First-principles data

Formula; Space group; System; Method; Remark; Result
TaRuGe; P-6m2; -; r2SCAN+rVV10; doubtful: it includes the strain energy of another functional's geometry; formation energy -0.37 eV/atom
24R-SiC; R3m; F substituting for C (site 1 of 8), 12.5% F; r2SCAN+rVV10; -; calculated gap between filled and empty levels 0.000 eV
ordered In0.2Al0.8P; I-4; -; PET-OMat-S (machine-learned potential); -; lowest optical phonon at the zone centre (negative if imaginary) 108.0 cm⁻¹
TaW3Si8; C2/m; (001) surface, 7.9 Å film; DFT-PBEsol; -; surface energy 2.56 J/m2
BeZn2Te3; Imm2; (100) surface plane, 8.4 Å film; DFT-HSE06; -; "mean distance to the nearest neighbour 2.478 Å; distance between the film's outermost nuclei 6.769 Å; shortest distance between two atoms 2.374 Å"
Ba6PtAs2; C2/m; (010) surface, 6.9 Å film; rMS-RPBEl; -; work function 1.97 eV
RbLiCl2; P4/nmm; neutral Li interstitial, 32-atom cell; DFT-HSE06; -; "calculated widest gap near the Fermi level 5.957 eV; calculated gap between filled and empty levels 0.000 eV"
YScIn2N4; P21/m; neutral N vacancy (V_N) (next to 2 In, 2 Sc and 2 Y), 32-atom cell; DFT-HSE06; -; "calculated widest gap near the Fermi level 0.386 eV; calculated gap between filled and empty levels 0.000 eV"
HfPtZn; Cmcm; (100) surface plane, 8.6 Å film; SG4; doubtful; density of states within about 0.2 eV of the Fermi level 0.630 states/eV per atom
W3Si5C8; Cm; -; vdW-DF2; -; density of states within about 0.4 eV of the Fermi level 0.221 states/eV per atom
molybdenum(IV) telluride; P-6m2; two-dimensional structure, 2 layers; DFT-HSE06; doubtful; hole mass (harmonic mean over directions) 0.555 m_e
BaAgCuSb2; P4/nmm; (100) surface plane, 7.1 Å film; TM; -; work function 3.93 eV